Relaxed structures from a DFT study of Cu on Ga's site at the Ga core of the Frank partial of vacancy type in GaAs (F-43m)

They can include metastable forms and reference structures, such as a clean host or a free molecule. Learned potentials proposed many of the starting structures, and made any amorphous part.

The defect in the dipole's cell (As308CuGa307, charge +2), relaxed in r2SCAN:
616
Lattice="21.3215 -21.2769 -1.8854 20.0624 21.2769 1.9412 0 0 16.0337" pbc="T T T"
Ga 26.286 -11.044 0.024
As 26.286 -8.587 0.03
Ga 28.531 -7.615 -0.008
Ga 7.864 -6.642 0.043
As 28.513 -5.21 0.012
Ga 23.995 -4.544 0.032
As 7.914 -4.173 0.032
Ga 30.546 -3.855 0.009
Ga 10.276 -3.618 -0.031
Ga 3.356 -2.957 0.03
As 24.093 -2.111 0.031
Ga 26.357 -1.229 0.012
As 3.503 -0.472 0.042
As 37.724 -0.354 0.049
As 19.113 -18.344 0.093
Ga 21.499 -17.583 0.094
As 21.586 -15.12 0.074
Ga 23.942 -14.341 0.059
Ga 16.947 -14.113 0.079
As 23.968 -11.878 0.051
As 16.997 -11.645 0.073
Ga 19.346 -10.957 0.067
Ga 12.433 -10.412 0.08
As 19.372 -8.505 0.065
As 12.442 -7.953 0.091
Ga 21.697 -7.76 0.052
Ga 14.814 -7.394 0.063
As 33.051 -7.406 0.052
Ga 35.273 -6.243 0.057
As 21.696 -5.315 0.052
As 14.842 -4.959 0.064
Ga 17.191 -4.328 0.07
As 35.28 -3.722 0.057
Ga 37.645 -2.847 0.057
As 17.244 -1.907 0.093
Ga 29.518 -1.684 0.092
Ga 19.564 -1.172 0.071
Ga 12.701 -0.594 0.095
Ga 14.956 2.128 0.216
As 12.603 1.739 0.865
Ga 9.469 7.584 1.79
As 7.362 6.19 1.939
As 14.092 7.673 1.924
As 9.529 10.049 1.88
As 16.307 11.035 1.95
Ga 11.673 11.369 1.924
Ga 27.459 -14.286 2.034
As 27.472 -11.781 2.04
Ga 29.677 -10.607 2.018
As 29.746 -8.131 2.032
Ga 25.139 -7.783 2.036
As 25.12 -5.337 2.035
Ga 27.362 -4.404 1.985
As 4.507 -3.837 2.032
Ga 6.894 -3.166 2.034
As 27.711 -1.997 1.984
As 7.176 -0.653 2.023
As 34.089 -0.289 2.041
Ga 4.817 0.318 2.021
As 23.001 1.175 2.046
Ga 25.315 1.94 2.034
As 4.973 2.82 2.01
As 32.157 3.444 2.032
Ga 7.377 3.61 2.017
Ga 34.542 4.012 2.027
As 25.315 4.352 2.02
As 18.539 4.527 2.043
Ga 27.672 4.896 2.026
Ga 20.831 5.305 2.023
As 34.65 6.503 2.015
As 27.731 7.339 2.006
As 20.848 7.743 1.99
Ga 30.111 7.852 2.009
Ga 23.164 8.48 1.993
Ga 16.34 8.594 1.961
As 30.123 10.314 2
As 23.188 10.922 1.979
Ga 25.53 11.6 1.986
Ga 18.615 11.871 1.962
As 25.563 14.048 1.976
As 18.638 14.325 1.955
Ga 20.979 15.106 1.965
As 21.048 17.564 1.958
As 22.686 -18.407 2.103
Ga 17.946 -17.495 2.096
As 25.121 -15.146 2.067
As 18.065 -15.016 2.083
Ga 20.426 -14.284 2.079
As 20.476 -11.821 2.07
As 13.542 -11.348 2.073
Ga 22.812 -11.054 2.057
Ga 15.899 -10.726 2.077
As 22.831 -8.597 2.055
As 15.917 -8.272 2.078
As 8.958 -7.57 2.055
Ga 18.268 -7.628 2.071
Ga 11.309 -6.965 2.066
Ga 31.853 -6.732 2.06
As 18.288 -5.189 2.075
As 11.324 -4.479 2.072
Ga 20.606 -4.456 2.061
As 31.853 -4.163 2.051
Ga 13.733 -4.113 2.07
Ga 34.072 -2.884 2.051
As 20.694 -2.019 2.065
As 13.704 -1.717 2.077
Ga 23.009 -1.254 2.051
Ga 16.081 -1.07 2.083
Ga 38.963 0.454 2.052
Ga 31.859 0.948 2.092
As 16.257 1.324 2.093
Ga 18.527 2.097 2.062
Ga 13.993 5.277 2.127
As 11.569 4.758 2.539
As 12.747 1.507 3.386
As 10.851 6.897 3.662
Ga 12.896 8.298 3.906
As 12.888 10.735 3.926
As 15.147 14.262 3.946
As 17.507 17.601 3.949
As 19.979 20.877 3.949
Ga 26.278 -11.027 4.043
As 26.288 -8.559 4.047
As 12.444 -7.943 4.047
Ga 28.516 -7.524 4.025
As 33.064 -7.427 4.042
As 28.466 -5.087 4.037
Ga 24.009 -4.55 4.049
Ga 30.521 -3.739 4.041
Ga 3.356 -2.959 4.028
Cu 29.096 -1.579 4.018
Ga 26.405 -1.235 4.045
As 3.508 -0.476 4
Ga 1.17 0.396 3.997
Ga 35.382 0.515 4.038
As 26.429 1.143 4.046
Ga 21.869 2.015 4.048
Ga 15.041 2.123 4.028
As 8.557 2.616 4.045
As 35.628 3.044 4.035
Ga 3.753 3.652 3.996
As 28.765 4.02 4.026
As 21.919 4.45 4.034
Ga 31.14 4.458 4.038
Ga 24.23 5.186 4.035
Ga 17.435 5.354 4.045
As 31.208 6.921 4.019
Ga 33.578 7.464 4.022
As 24.276 7.618 3.996
As 17.44 7.786 3.985
Ga 26.621 8.264 3.985
Ga 19.738 8.59 3.995
As 26.644 10.701 3.984
As 19.75 11.037 3.973
Ga 29.019 11.245 4.001
Ga 15.133 11.785 3.952
Ga 22.077 11.798 3.981
As 22.121 14.254 3.971
Ga 24.475 14.967 3.982
Ga 17.469 15.134 3.956
Ga 19.876 18.401 3.957
As 19.115 -18.344 4.104
Ga 21.501 -17.584 4.108
As 21.586 -15.12 4.087
Ga 23.941 -14.34 4.075
Ga 16.946 -14.116 4.085
As 23.964 -11.873 4.064
As 16.998 -11.648 4.078
Ga 19.347 -10.957 4.075
Ga 12.437 -10.401 4.062
As 19.375 -8.505 4.073
Ga 21.7 -7.761 4.061
Ga 14.812 -7.374 4.087
Ga 7.857 -6.638 4.059
Ga 35.277 -6.241 4.057
As 21.706 -5.314 4.063
As 14.834 -4.935 4.097
Ga 17.187 -4.325 4.08
As 7.9 -4.165 4.064
As 35.28 -3.718 4.05
Ga 37.645 -2.846 4.063
As 24.133 -2.119 4.053
As 17.245 -1.904 4.068
Ga 19.563 -1.166 4.057
Ga 12.706 -0.78 4.136
As 37.727 -0.352 4.055
Ga 8.248 0.113 4.147
As 30.606 0.206 4.062
As 19.566 1.265 4.092
As 15.171 4.518 4.088
Ga 10.267 -3.642 4.178
Ga 11.027 3.1 4.251
As 10.353 -1.224 4.815
Ga 28.72 1.683 4.772
Ga 9.556 7.336 5.784
As 9.597 9.894 5.831
Ga 29.706 -10.652 5.948
As 7.349 6.152 5.9
As 13.994 7.542 5.939
Ga 11.678 11.339 5.924
Ga 27.494 -14.308 6.045
As 27.486 -11.797 6.035
As 29.759 -8.161 6.001
Ga 31.852 -6.732 6.018
As 31.854 -4.16 6.034
As 4.471 -3.851 6.041
Ga 4.669 0.339 6.03
Ga 31.943 0.827 6.023
As 22.957 1.162 6.046
Ga 25.242 1.903 6.032
As 4.956 2.822 6
As 32.159 3.382 6.025
Ga 7.377 3.602 6.017
Ga 34.529 4.005 6.037
As 25.348 4.332 6.02
Ga 27.694 5.006 5.994
Ga 20.814 5.293 6.039
As 34.649 6.497 6.029
As 27.72 7.416 5.996
As 20.86 7.735 5.995
Ga 30.112 7.869 6.015
Ga 16.252 8.526 5.979
Ga 23.173 8.48 5.998
As 30.129 10.326 6.008
As 23.19 10.921 5.986
As 16.284 10.989 5.961
Ga 25.536 11.581 5.993
Ga 18.594 11.848 5.973
As 25.562 14.034 5.988
As 18.629 14.31 5.963
Ga 20.972 15.098 5.971
As 21.046 17.559 5.962
As 22.698 -18.406 6.116
Ga 17.943 -17.493 6.105
As 25.139 -15.147 6.076
As 18.062 -15.014 6.092
Ga 20.422 -14.283 6.088
As 20.474 -11.819 6.08
As 13.534 -11.324 6.08
Ga 22.808 -11.051 6.068
Ga 15.898 -10.737 6.082
As 22.829 -8.595 6.067
As 15.919 -8.289 6.079
Ga 25.136 -7.778 6.054
As 8.971 -7.578 6.061
Ga 18.266 -7.631 6.078
Ga 11.357 -7.094 6.079
As 25.12 -5.333 6.063
As 18.285 -5.195 6.08
As 11.408 -4.666 6.085
Ga 20.602 -4.462 6.067
Ga 27.361 -4.395 6.083
Ga 13.743 -4.007 6.103
Ga 6.836 -3.167 6.064
Ga 34.089 -2.904 6.054
As 20.666 -2.027 6.066
As 27.733 -1.995 6.091
As 13.856 -1.562 6.142
Ga 22.985 -1.265 6.05
Ga 16.205 -1.028 6.088
As 6.927 -0.637 6.084
As 34.162 -0.321 6.06
Ga 38.973 0.453 6.062
As 16.057 1.376 6.135
Ga 18.391 2.112 6.079
As 18.511 4.539 6.069
Ga 13.897 5.09 6.074
As 12.109 3.446 6.384
As 10.383 -1.188 7.344
Ga 28.646 1.794 7.254
As 10.706 6.877 7.841
Ga 12.826 8.221 7.934
As 12.871 10.688 7.931
As 15.141 14.256 7.949
Ga 26.285 -11.044 8.047
Ga 28.53 -7.617 8.034
As 33.052 -7.406 8.03
As 28.512 -5.214 8.047
As 7.914 -4.173 8.048
Ga 10.276 -3.618 7.985
Ga 3.356 -2.957 8.046
Ga 29.519 -1.695 8.016
Ga 26.356 -1.233 8.04
Ga 8.335 0.208 7.964
Ga 1.168 0.398 8.037
As 30.56 0.474 8.044
As 26.417 1.148 8.026
As 8.588 2.826 8.044
As 35.626 3.043 8.044
Ga 3.773 3.652 8.005
As 28.745 4.094 7.998
As 21.928 4.448 8.036
Ga 31.135 4.457 8.01
Ga 24.236 5.187 8.008
As 31.212 6.922 8.017
Ga 33.575 7.484 8.025
As 24.274 7.617 8.006
As 17.449 7.786 7.98
Ga 26.621 8.251 8.016
Ga 19.745 8.587 7.989
As 26.642 10.689 8.004
As 19.751 11.033 7.979
Ga 29.013 11.242 8.01
Ga 15.113 11.771 7.955
Ga 22.075 11.793 7.986
As 22.112 14.247 7.979
Ga 24.461 14.957 7.985
Ga 17.466 15.132 7.962
As 17.509 17.602 7.956
Ga 19.883 18.404 7.965
As 20.004 20.88 7.958
As 19.113 -18.344 8.111
Ga 21.499 -17.582 8.112
As 21.585 -15.12 8.091
Ga 23.942 -14.341 8.077
Ga 16.949 -14.108 8.096
As 23.968 -11.878 8.068
As 16.999 -11.641 8.09
Ga 19.347 -10.955 8.084
Ga 12.433 -10.409 8.095
As 26.285 -8.587 8.053
As 19.373 -8.504 8.083
As 12.443 -7.952 8.108
Ga 21.697 -7.76 8.072
Ga 14.814 -7.392 8.078
Ga 7.864 -6.642 8.06
Ga 35.274 -6.242 8.063
As 21.696 -5.315 8.075
As 14.843 -4.958 8.08
Ga 23.995 -4.545 8.067
Ga 17.191 -4.326 8.086
Ga 30.547 -3.867 8.076
As 35.282 -3.723 8.064
Ga 37.646 -2.847 8.072
As 24.091 -2.113 8.063
As 17.244 -1.906 8.106
Ga 19.562 -1.171 8.082
Ga 12.701 -0.591 8.112
As 3.503 -0.472 8.059
As 37.728 -0.354 8.071
Ga 35.385 0.516 8.072
As 19.572 1.26 8.051
Ga 21.874 2.012 8.05
As 15.112 4.532 8.118
Ga 17.39 5.356 8.077
Ga 14.956 2.127 8.234
Ga 10.726 4.366 8.159
As 12.603 1.741 8.886
Ga 9.47 7.584 9.797
As 14.092 7.673 9.938
As 9.529 10.049 9.884
Ga 11.673 11.368 9.915
Ga 29.685 -10.621 10.03
Ga 27.402 -4.387 10.046
As 4.507 -3.838 10.048
As 7.177 -0.653 10.04
Ga 4.818 0.318 10.038
Ga 25.309 1.948 10.038
As 4.973 2.82 10.027
As 32.163 3.463 10.038
Ga 7.378 3.61 10.033
Ga 34.547 4.023 10.044
As 25.308 4.356 10.033
Ga 27.66 4.91 10.021
Ga 20.831 5.304 10.037
As 7.363 6.191 9.953
As 34.654 6.512 10.032
As 27.73 7.347 10.013
As 20.848 7.743 10.006
Ga 30.111 7.853 10.022
Ga 23.164 8.48 10.007
Ga 16.34 8.594 9.977
As 30.124 10.313 10.015
As 23.189 10.922 9.995
As 16.307 11.035 9.965
Ga 25.531 11.596 9.997
Ga 18.615 11.871 9.979
As 25.563 14.045 9.991
As 18.638 14.325 9.971
Ga 20.979 15.106 9.981
As 21.048 17.564 9.975
As 22.686 -18.409 10.12
Ga 17.945 -17.495 10.113
As 25.121 -15.149 10.084
As 18.065 -15.016 10.1
Ga 20.427 -14.283 10.096
Ga 27.46 -14.29 10.05
As 20.478 -11.819 10.087
As 27.474 -11.788 10.057
As 13.545 -11.342 10.089
Ga 22.814 -11.051 10.074
Ga 15.901 -10.723 10.093
As 22.836 -8.593 10.073
As 15.918 -8.27 10.094
As 29.762 -8.159 10.051
Ga 25.145 -7.772 10.058
As 8.958 -7.57 10.072
Ga 18.268 -7.627 10.087
Ga 11.309 -6.964 10.082
Ga 31.888 -6.772 10.059
As 25.144 -5.322 10.061
As 18.286 -5.188 10.092
As 11.323 -4.479 10.087
Ga 20.603 -4.456 10.08
As 31.893 -4.26 10.064
Ga 13.733 -4.113 10.086
Ga 6.894 -3.167 10.05
Ga 34.068 -2.922 10.066
As 20.68 -2.019 10.08
As 27.719 -1.959 10.052
As 13.704 -1.717 10.093
Ga 22.987 -1.248 10.066
Ga 16.081 -1.069 10.098
As 34.083 -0.304 10.063
Ga 38.964 0.453 10.073
Ga 31.886 0.977 10.054
As 22.995 1.179 10.058
As 16.257 1.324 10.111
Ga 18.527 2.097 10.077
As 18.54 4.527 10.059
Ga 13.993 5.277 10.143
As 11.569 4.76 10.552
As 12.747 1.506 11.405
As 10.848 6.899 11.676
Ga 12.892 8.303 11.915
As 12.882 10.74 11.931
Ga 28.509 -7.583 12.043
Ga 3.356 -2.961 12.044
Ga 29.519 -1.694 12.039
As 3.509 -0.477 12.017
Ga 1.172 0.395 12.014
Ga 15.042 2.124 12.046
Ga 3.753 3.65 12.013
As 21.918 4.453 12.05
As 31.213 6.927 12.034
Ga 33.58 7.472 12.038
As 24.275 7.621 12.012
As 17.439 7.787 12.003
Ga 26.619 8.269 11.995
Ga 19.738 8.589 12.011
As 26.644 10.705 11.998
As 19.749 11.036 11.99
Ga 29.02 11.245 12.016
Ga 15.13 11.785 11.965
Ga 22.077 11.797 11.997
As 15.145 14.26 11.956
As 22.121 14.253 11.988
Ga 24.475 14.965 11.997
Ga 17.467 15.133 11.971
As 17.506 17.601 11.965
Ga 19.876 18.4 11.974
As 19.979 20.876 11.968
As 19.114 -18.345 12.121
Ga 21.5 -17.586 12.124
As 21.584 -15.123 12.103
Ga 23.939 -14.346 12.092
Ga 16.948 -14.113 12.101
As 23.961 -11.881 12.081
As 17 -11.646 12.094
Ga 19.348 -10.956 12.091
Ga 26.273 -11.043 12.061
Ga 12.44 -10.398 12.078
As 26.279 -8.583 12.064
As 19.375 -8.505 12.089
As 12.444 -7.941 12.064
Ga 21.7 -7.761 12.078
As 33.075 -7.454 12.061
Ga 14.813 -7.374 12.103
Ga 7.858 -6.638 12.075
Ga 35.279 -6.254 12.074
As 21.705 -5.315 12.08
As 28.493 -5.186 12.054
As 14.832 -4.935 12.113
Ga 24.008 -4.547 12.065
Ga 17.185 -4.325 12.096
As 7.9 -4.165 12.08
Ga 30.547 -3.871 12.058
As 35.286 -3.73 12.068
Ga 37.646 -2.847 12.081
As 24.094 -2.114 12.068
As 17.239 -1.904 12.086
Ga 19.554 -1.164 12.073
Ga 26.36 -1.234 12.062
As 37.719 -0.353 12.074
As 30.545 0.487 12.064
Ga 35.371 0.514 12.059
As 26.405 1.148 12.056
As 19.564 1.266 12.108
Ga 21.866 2.019 12.062
As 8.558 2.616 12.062
As 35.625 3.045 12.052
As 28.742 4.108 12.052
As 15.17 4.52 12.105
Ga 31.134 4.465 12.055
Ga 24.228 5.191 12.051
Ga 17.435 5.354 12.062
Ga 10.267 -3.642 12.194
Ga 12.707 -0.781 12.152
Ga 8.249 0.113 12.164
Ga 11.028 3.102 12.267
As 10.354 -1.224 12.832
Ga 28.623 1.818 12.816
Ga 9.557 7.331 13.801
As 9.6 9.88 13.847
As 7.35 6.148 13.917
Ga 11.681 11.324 13.941
Ga 29.714 -10.666 13.97
As 29.776 -8.188 14.016
Ga 4.67 0.338 14.047
As 4.956 2.82 14.016
Ga 7.377 3.6 14.034
As 25.346 4.341 14.039
Ga 27.68 5.055 14.031
As 34.651 6.503 14.045
As 27.714 7.454 14.023
As 13.987 7.551 13.956
As 20.86 7.735 14.013
Ga 30.115 7.872 14.033
Ga 16.249 8.528 13.995
Ga 23.174 8.48 14.016
As 30.132 10.329 14.024
As 23.19 10.921 14.004
As 16.278 10.99 13.978
Ga 25.536 11.58 14.011
Ga 18.591 11.848 13.989
As 25.563 14.033 14.006
As 18.625 14.309 13.98
Ga 20.969 15.097 13.987
As 21.045 17.558 13.979
As 22.697 -18.407 14.132
Ga 17.943 -17.494 14.12
As 25.139 -15.15 14.092
As 18.062 -15.014 14.109
Ga 20.423 -14.282 14.104
Ga 27.495 -14.312 14.063
As 20.475 -11.818 14.097
As 27.489 -11.805 14.052
As 13.534 -11.324 14.097
Ga 22.811 -11.049 14.084
Ga 15.9 -10.738 14.098
As 22.834 -8.59 14.083
As 15.918 -8.29 14.096
Ga 25.142 -7.767 14.066
As 8.972 -7.577 14.078
Ga 18.266 -7.633 14.094
Ga 11.358 -7.095 14.096
Ga 31.886 -6.768 14.054
As 25.144 -5.317 14.07
As 18.282 -5.196 14.096
As 11.408 -4.666 14.102
Ga 20.598 -4.462 14.081
Ga 27.4 -4.378 14.056
As 31.891 -4.253 14.056
Ga 13.743 -4.009 14.12
As 4.471 -3.852 14.058
Ga 6.836 -3.167 14.081
Ga 34.082 -2.938 14.072
As 20.653 -2.027 14.084
As 27.74 -1.953 14.052
Ga 22.965 -1.259 14.067
Ga 16.205 -1.028 14.108
As 6.928 -0.636 14.101
As 34.137 -0.334 14.071
Ga 38.972 0.451 14.077
Ga 31.937 0.857 14.072
As 22.948 1.168 14.065
Ga 25.232 1.911 14.05
Ga 18.393 2.112 14.097
As 32.16 3.401 14.05
Ga 34.533 4.013 14.054
As 18.511 4.539 14.087
Ga 13.896 5.098 14.09
Ga 20.815 5.293 14.057
As 13.856 -1.564 14.16
As 16.057 1.377 14.152
As 12.107 3.455 14.402
Ga 28.629 1.817 15.29
As 10.383 -1.189 15.362
As 10.703 6.88 15.863
Ga 8.335 0.209 15.982
As 26.407 1.153 16.045
Ga 3.773 3.651 16.021
As 28.74 4.119 16.019
Ga 31.136 4.457 16.044
Ga 24.238 5.187 16.031
As 31.212 6.924 16.038
Ga 33.577 7.482 16.044
As 24.273 7.618 16.027
As 17.447 7.787 15.997
Ga 12.823 8.225 15.958
Ga 26.619 8.26 16.05
Ga 19.744 8.587 16.006
As 12.864 10.692 15.961
As 26.641 10.697 16.028
As 19.749 11.034 15.995
Ga 29.014 11.243 16.027
Ga 15.109 11.77 15.975
Ga 22.075 11.793 16.004
As 22.111 14.246 15.995
As 15.138 14.254 15.973
Ga 24.461 14.956 16.002
Ga 17.463 15.131 15.981
As 17.508 17.601 15.974
Ga 19.882 18.402 15.982
As 20.004 20.879 15.973
Ga 1.168 0.397 16.052
As 30.543 0.495 16.078
Ga 35.379 0.514 16.079
As 19.573 1.259 16.072
Ga 21.875 2.013 16.074
As 8.589 2.826 16.062
As 35.625 3.042 16.057
As 21.929 4.448 16.057
As 15.111 4.535 16.134
Ga 17.39 5.357 16.095
Ga 10.725 4.371 16.179
